Calculated properties

According to PBE0-D3(BJ)//ωB97X-D3(BJ), the gas-phase dissociative ionization e⁻ + IrMeCl2 → IrCl2⁺ + CH3 + 2 e⁻ (remark: not checked against measurements) has a thermochemical threshold at 0 K of 12.15 eV.
At the self-consistent HSE06 on r²SCAN+rVV10 geometries level, a hexagonal wurtzite AlN(0001) slab between the N-terminated (111) surfaces of two NbN electrodes shorted together (monodomain ferroelectric 8 cation layers thick, rocksalt-structured NbN strained to be commensurate with it, sharp interfaces) (remark: not checked against measurements; an electrode reconstructed; a hybrid is unreliable in the metal) shows an out-of-plane E-field in the film (negative if depolarizing) of -6.6 MV/cm.
At the ωB97M-V//ωB97X-D3(BJ) level, the gas-phase dissociation GaMe3(PH3)⁺ → GaMe2(PH3) + CH3⁺ (remark: not checked against measurements) shows a D(0 K) of 5.01 eV.
According to a collision-limit estimate on ωB97M(2)//PBE0-D3(BJ), the gas-phase reaction HfCl3(OMe) → HfCl3 + OMe (remark: not checked against measurements) has a log10 k$_{∞}$ (s⁻¹), upper bound, 200 °C of -38.3, a log10 k$_{∞}$ (s⁻¹), upper bound, 300 °C of -28.4 and a log10 k$_{∞}$ (s⁻¹), upper bound, 400 °C of -21.4.